DFT results

Zn₇S₂Se₃Te₂ in R3m by PBEsol => Debye temperature from elastic wave velocities 271.6 K